With MACE-MPA-0 (machine-learned potential), we obtain for trigonal C2 Hf2 N1 Ti1 (space group P3m1, no. 156) a B_0 of 266 GPa.